Computed values

crystal, system, functional, remark, result
"m-HfO2 (010) slab in vacuum (P21/c, 6 cation layers)", "2 × (O → 2 F) per face per cell, cell area 26 Å²", r2SCAN on r2SCAN+rVV10 geometries, not checked against measurements, "specific surface energy (mean of both faces, relative to the crystal and free HF and H2O at 0 K) -1.2 J/m²; energy with respect to the bulk monoclinic (P21/c) phase and isolated HF and H2O molecules at 0 K -328.8 meV per cation; energy of the exchange reaction between the bare film and HF, evolving H2O, per O replaced by 2 F (negative if exothermic) -2.272 eV; absolute vacuum-level difference between the two surfaces 0.00 eV"
unsupported 3-cation-layer Hf0.5Zr0.5O2 (111) slab cleaved from the centrosymmetric orthorhombic Pbcn phase, "4.9 x 5.7 x 5.2 Å reference cell for hkl, interleaved Hf and Zr planes, uncovered surfaces", LDA on r2SCAN+rVV10 geometries, not checked against measurements; it may have no barrier to the lower form; only metastable, specific surface energy (mean of both faces) 1.5 J/m²; E_rel (reference: bulk monoclinic P21/c) 942.5 meV per cation; absolute vacuum-level difference between the two surfaces 0.08 eV
a free-standing (111) film of 5 cation layers cut from cubic (Fm-3m) ZrO2, "in-plane lattice relaxed, with areas as cut, bare, held to its symmetry", one-shot HSE06 on r2SCAN+rVV10 orbitals and geometries, not checked against measurements; keeps its phase only while its symmetry is held, specific surface energy (mean of both faces) 0.8 J/m²; E_rel (reference: bulk monoclinic P21/c) 403.1 meV per cation